First-principles data

* reorganized form of the bare monoclinic HfO₂ (001) facet after HBr adsorption to a coverage of 8.5 nm⁻², simulation cell with a 1.05 nm² cross-section parallel to the surface: r²SCAN+rVV10 (remark: a rebuilt layer, which a real surface needn't reach; from a provisional projection) mean H-O ICOHP for added hydrogen bonded to 1 O -9.00 eV, mean H-O bond order (ICOBI) for added H bonded to 1 O 0.72
* HfO₂/SiO₂/Si(001), Si atom (bonded to 1 H at 1.60 Å and 3 Si at 2.33 to 2.35 Å; bonded to the added H; 7.0 Å into the Si from the Si/SiO2 interface at the channel's lower face) at interstitial H (charge +1; 7.8 Å into the Si from the Si/SiO2 interface at the channel's lower face) in a stack: HSE06 ΔSCF (remark: atoms' shifts narrowly missed their lab check; one small model of the interface; the frozen core made Si's shifts 12% too large in test molecules) XPS binding-energy shift of Si 2p from the same atom's defect-free value 1.05 eV
* a-InGaZnO₄ obtained at a quenching rate of 3 K ps⁻¹, O atom (bonded to 3 In and 1 Ga; 3.15 Å from the defect) at an O vacancy (charge +2; the missing O was bonded to 1 In, 1 Ga and 1 Zn; nearest metals Ga at 2.2 Å, In at 2.3 Å, Zn at 2.3 Å, Zn at 2.7 Å and Zn at 3.2 Å): r²SCAN (remark: such values missed their lab check; a learned potential made the glass) electric quadrupole coupling constant C_Q of the O-17 nucleus -2.08 MHz, EFG tensor asymmetry 0.56
* SrGaGe (space group P63/mmc), r2SCAN structure: r²SCAN product of bulk resistivity and electron mean free path for current along a, with constant mean free path 35.4 ×10⁻¹⁶ Ω m², resistivity–mean free path product for transport along c, constant-λ approximation 20.9 ×10⁻¹⁶ Ω m², ρλ (constant λ, from direction-averaged σ) 28.8 ×10⁻¹⁶ Ω m²
* gas-phase EI fragmentation pathway Se(SiH₃)Cl + e⁻ → Se(SiH₃) + Cl⁺ + 2e⁻: ωB97M-V//ωB97X-D3(BJ) (remark: not checked against measurements) thermochemical threshold at 0 K 15.51 eV
* reaction CH₃I(a) → CH₃(a) + I(a) on RhSi(011) in the MnP structure with Si termination (axes b < a < c): RPBE//rev-vdW-DF2 intrinsic activation energy of the surface step, from the adsorbed reactant 0.67 eV, E_a,app (from the gas-phase reactant) 0.65 eV
* P42/nmc Hf₀.₅Zr₀.₅O₂ containing 3.12 cation% La, 3.12 cation% Sc and compensating vacancies on 1.56% of O sites, unstressed, disorder represented by a single Hf₁₅Zr₁₅LaScO₆₃ quasirandom cell: r²SCAN (remark: the same calculation in r2SCAN+rVV10 missed its lab check; the tetragonal cell is distorted, and is tetragonal only on average) mean static k value at fixed strain 35.7, smallest eigenvalue of the static ε_r tensor at zero strain change 20.1, intermediate principal component of the static permittivity tensor (clamped) 39.0, largest eigenvalue of the static dielectric tensor at fixed strain 47.9
* a-SiO₂ with a surface OH coverage of 4.1 per nm², C6H6 adsorbed, cell footprint 1.45 nm²: transition-state theory on HSE06-D3(BJ)//r²SCAN+rVV10 (remark: not checked against measurements; one patch of a glass that a learned potential made; the slab has a lower form) molecular desorption activation energy from the local Arrhenius slope at 250 °C 0.67 eV, log10 of the rate coefficient for molecular desorption in s⁻¹ at 150 °C 7.1, log10 of the rate coefficient for molecular desorption in s⁻¹ at 250 °C 8.6, log10 of the rate coefficient for molecular desorption in s⁻¹ at 350 °C 9.7, log10 of the rate coefficient for molecular desorption in s⁻¹ at 450 °C 10.4
* cobalt silicide CoSi₂ (space group Fm-3m, no. 225), Na dissolved, chemical-potential range limited by precipitation of the pure elements or by vacancies forming spontaneously, without other compounds as competing phases: r²SCAN (remark: not checked against measurements) Q_int (equilibrium, Co-rich, from the most stable site) 2.53 eV, Q_int (equilibrium, Si-rich, from the most stable site) 2.39 eV
* reaction Ir(EtCp)(CO)2* + O* → Ir(EtCp)(CO)* + CO2* on Ir(111): RPBE//rev-vdW-DF2 (remark: this method puts whole depositions too far uphill) ΔE_r (each adsorbed species calculated separately) -0.82 eV
* otherwise H-passivated Si(110) surface, reaction Ge2H6(g) → GeH3* + GeH3* (dissociative adsorption) at two bonded surface atoms (bare Si and bare Si), cell cross-section 1.25 nm² parallel to the surface: transition-state theory on rev-vdW-DF2//r²SCAN+rVV10 (remark: r2SCAN+rVV10 missed its lab check on barriers) log10 of the rate coefficient in s⁻¹ for crossing the barrier out of the adsorbed state at 800 °C 11.1, log10 of the rate coefficient in s⁻¹ for crossing the barrier out of the adsorbed state at 1000 °C 11.4
* process Mo(NH₃)Cl₄(a) → Mo(HCl)(NH₂)Cl₃(a) on a β-Mo₂N(001) slab terminated by Mo/N: rev-vdW-DF2 (remark: this method missed its lab check) intrinsic activation energy of the surface step, from the adsorbed reactant 1.37 eV
* dissociation of adsorbed Ni(CH₃C(O)CHC(CH₂)O)(acac) into Ni(acac)* and CH₃C(O)CHC(CH₂)O* on Ni(111), acac: acetylacetonate: r²SCAN+rVV10//rev-vdW-DF2 (remark: the same calculation in rev-vdW-DF2 missed its lab check; its magnetic state may differ from rev-vdW-DF2's) intrinsic activation energy of the surface step, from the adsorbed reactant 1.06 eV
* zirconium silicide ZrSi₂ (space group Cmcm, no. 63), chemical (antisite) disorder, degree of long-range order η = 0.89, 1 for perfect order, 0 for a random alloy: GGA-PBEsol rms displacement u_rms of atoms from their lattice sites 0.27 Å, largest principal strain against the perfect crystal at equal volume (in any cell, uncertain by up to 2 points) 1.3 %
* zinc telluride ZnTe (space group F-43m, no. 216), intrinsic stacking fault (ISF) on (111), electron concentration 2×10²⁰ cm⁻³: PBEsol on r²SCAN geometries (remark: not checked against measurements) planar fault energy 22.2 mJ/m²
* molybdenum silicide MoSi₂ (space group I4/mmm, no. 139), In_Mo center: GGA-PBEsol (remark: not checked against measurements; may not be converged with the cell's size) formation energy above that of the most favorable In site, at the Mo-rich extreme where the formation energy of a native defect falls to zero 6.74 eV, formation energy above that of the most favorable In site, at the Si-rich extreme where the formation energy of a native defect falls to zero 0.00 eV, formation energy relative to the most stable In site, at the midpoint of the chemical potential range 2.43 eV